Computed values

Calculations on the (110) surface plane of tin germanide (SnGe2) (Imma) (6.0 Å film, hydrogen-capped) with DFT (PBEsol) yield a surface formation energy with respect to the bulk and H2 molecules of 0.383 J m-2.